Simulation summary

LaLiSTe in R-3m; PET-OMat-S (machine-learned potential); shear modulus (Hill average): 18.01 GPa; Young's modulus (Hill average): 47.04 GPa; elastic constant C11: 65.91 GPa; elastic constant C12: 34.17 GPa; elastic constant C13: 27.11 GPa; elastic constant C33: 57.11 GPa
MgSc2GeO6 in R3; PBEsol; shear modulus (Hill average): 84.24 GPa; Young's modulus (Hill average): 216.3 GPa; elastic constant C11: 314.4 GPa; elastic constant C12: 147.4 GPa; elastic constant C13: 93.85 GPa
Ba4RhAsBrCl in P2/m; PBEsol; shear modulus (Hill average): 16.18 GPa; Young's modulus (Hill average): 41.32 GPa; highest zone-centre vibration of the computed cell: 153.1 cm⁻¹; energy of mixing from Ba4RhAsBr2 and Ba4RhAsCl2 in the P2/m structure: -2.459 meV/atom; Poisson's ratio (Hill average): 0.277; longitudinal speed of sound in a polycrystal: 3.208 km/s
Na2PbI4 in Cmmm; PET-OMat-S (machine-learned potential); shear modulus (Hill average): 6.01 GPa; Young's modulus (Hill average): 14.80 GPa; Poisson's ratio (Hill average): 0.231; longitudinal speed of sound in a polycrystal: 1.969 km/s; transverse speed of sound in a polycrystal: 1.164 km/s; elastic Debye temperature: 111.6 K
AuCu4 in I4/m; EAM (force field); shear modulus (Hill average): 19.06 GPa; Young's modulus (Hill average): 53.85 GPa; elastic constant C11: 129.8 GPa; elastic constant C12: 85.81 GPa; elastic constant C13: 95.85 GPa; elastic constant C33: 114.2 GPa
AlGaTa2O8 in Cm; PBEsol; shear modulus (Hill average): 74.00 GPa; Young's modulus (Hill average): 196.6 GPa; Poisson's ratio (Hill average): 0.329; longitudinal speed of sound in a polycrystal: 6.580 km/s; transverse speed of sound in a polycrystal: 3.324 km/s
Na2CdSnTe4 in I-4; MACE-MPA-0 (machine-learned potential); shear modulus (Hill average): 5.14 GPa; Young's modulus (Hill average): 14.01 GPa; elastic constant C11: 29.65 GPa; elastic constant C12: 14.43 GPa; elastic constant C13: 16.13 GPa; elastic constant C33: 15.47 GPa
ZrTiAu in I4mm; EAM (force field) (remark: doubtful: it relaxed to a cell whose proportions differ from the given one's by over 8%); shear modulus (Hill average): 25.33 GPa; Young's modulus (Hill average): 70.78 GPa; elastic constant C11: 162.6 GPa; elastic constant C12: 79.46 GPa; elastic constant C13: 107.8 GPa; elastic constant C33: 121.2 GPa
Mo7Ir in Pm-3; PBEsol; shear modulus (Hill average): 126.8 GPa; Young's modulus (Hill average): 332.1 GPa; elastic constant C11: 538.7 GPa; elastic constant C12: 166.3 GPa; elastic constant C44: 97.65 GPa; Poisson's ratio (Hill average): 0.309
MgCd3Se4 in P-43m; PET-OMAD-S (machine-learned potential); shear modulus (Hill average): 14.01 GPa; Young's modulus (Hill average): 38.37 GPa; highest zone-centre vibration of the computed cell: 269.8 cm⁻¹; energy of mixing from MgSe and CdSe in the F-43m structure: 1.870 meV/atom; Poisson's ratio (Hill average): 0.370; longitudinal speed of sound in a polycrystal: 3.649 km/s
Ti4NiPd in Cmmm; EAM (force field); shear modulus (Hill average): 27.63 GPa; Young's modulus (Hill average): 77.25 GPa; Poisson's ratio (Hill average): 0.398; longitudinal speed of sound in a polycrystal: 5.210 km/s; transverse speed of sound in a polycrystal: 2.143 km/s; elastic Debye temperature: 284.2 K
Nb2RuCu in Cmmm; SevenNet-0 (machine-learned potential); shear modulus (Hill average): 28.89 GPa; Young's modulus (Hill average): 81.73 GPa; Poisson's ratio (Hill average): 0.414; longitudinal speed of sound in a polycrystal: 4.640 km/s; transverse speed of sound in a polycrystal: 1.774 km/s; elastic Debye temperature: 238.5 K
TaNb5N6 in P-6m2; MACE-MPA-0 (machine-learned potential); shear modulus (Hill average): 182.5 GPa; Young's modulus (Hill average): 466.2 GPa; elastic constant C11: 603.2 GPa; elastic constant C12: 205.0 GPa; elastic constant C13: 235.7 GPa; elastic constant C33: 576.1 GPa
Cd4Hg2S3TeSe2 in Cm; PET-OMAD-S (machine-learned potential); shear modulus (Hill average): 14.79 GPa; Young's modulus (Hill average): 40.50 GPa; highest zone-centre vibration of the computed cell: 280.6 cm⁻¹; energy of mixing from Cd4Hg2S3Te3 and Cd4Hg2S3Se3 in the Cm structure: 7.769 meV/atom; Poisson's ratio (Hill average): 0.370; longitudinal speed of sound in a polycrystal: 3.393 km/s
BaMg2AgZn in I4mm; SevenNet-l3i5 (machine-learned potential); shear modulus (Hill average): 12.63 GPa; Young's modulus (Hill average): 33.60 GPa; elastic constant C11: 46.98 GPa; elastic constant C12: 21.83 GPa; elastic constant C13: 29.07 GPa; elastic constant C33: 43.93 GPa
Ga2Al2AsBi3 in P3m1; PBEsol; shear modulus (Hill average): 22.75 GPa; Young's modulus (Hill average): 58.64 GPa; elastic constant C11: 77.32 GPa; elastic constant C12: 34.28 GPa; elastic constant C13: 23.71 GPa; elastic constant C33: 98.44 GPa
NbW3TiC5 in P3m1; PET-OMat-S (machine-learned potential); shear modulus (Hill average): 167.7 GPa; Young's modulus (Hill average): 427.3 GPa; elastic constant C11: 563.5 GPa; elastic constant C12: 176.1 GPa; elastic constant C13: 151.3 GPa; elastic constant C33: 765.7 GPa
SnGe2SiS8 in P-4; MACE-MPA-0 (machine-learned potential); shear modulus (Hill average): 14.13 GPa; Young's modulus (Hill average): 34.84 GPa; elastic constant C11: 39.09 GPa; elastic constant C12: 1.88 GPa; elastic constant C13: 20.52 GPa; elastic constant C33: 42.89 GPa
CaSnTe2 in P4/mmm; SOGGA11; shear modulus (Hill average): 23.21 GPa; Young's modulus (Hill average): 59.88 GPa; elastic constant C11: 81.61 GPa; elastic constant C12: 52.42 GPa; elastic constant C13: 7.66 GPa; elastic constant C33: 128.7 GPa
Rb2YScSe3S in Pm; SevenNet-0 (machine-learned potential); shear modulus (Hill average): 20.30 GPa; Young's modulus (Hill average): 51.74 GPa; highest zone-centre vibration of the computed cell: 239.3 cm⁻¹; energy of mixing from Rb2YScSe4 and Rb2YScS4 in the P2/m structure: 0.037 meV/atom; Poisson's ratio (Hill average): 0.275; longitudinal speed of sound in a polycrystal: 3.988 km/s
PdNi2Sn4 in R-3m; MACE-MPA-0 (machine-learned potential); shear modulus (Hill average): 36.62 GPa; Young's modulus (Hill average): 96.44 GPa; elastic constant C11: 130.1 GPa; elastic constant C12: 69.66 GPa; elastic constant C13: 63.11 GPa; elastic constant C33: 137.6 GPa
Cd4HgS4Se in R3m; PBEsol; shear modulus (Hill average): 16.59 GPa; Young's modulus (Hill average): 45.50 GPa; elastic constant C11: 86.49 GPa; elastic constant C12: 47.39 GPa; elastic constant C13: 42.55 GPa; elastic constant C33: 92.54 GPa
Ga2Al2B2Sb5P in C2; MACE-MPA-0 (machine-learned potential); shear modulus (Hill average): 25.51 GPa; Young's modulus (Hill average): 67.89 GPa; highest zone-centre vibration of the computed cell: 443.7 cm⁻¹; energy of mixing from GaAlBP3 and GaAlBSb3 in the Imm2 structure: 15.81 meV/atom; Poisson's ratio (Hill average): 0.331; Vickers hardness (empirical estimate): 3.852 GPa
GaAl3SbAs3 in Pmm2; PET-MAD-S 1.6 (machine-learned potential); shear modulus (Hill average): 36.78 GPa; Young's modulus (Hill average): 92.21 GPa; highest zone-centre vibration of the computed cell: 367.4 cm⁻¹; energy of mixing from GaAl3As4 and GaAl3Sb4 in the Pmm2 structure: 11.73 meV/atom; Poisson's ratio (Hill average): 0.254; Vickers hardness (empirical estimate): 5.553 GPa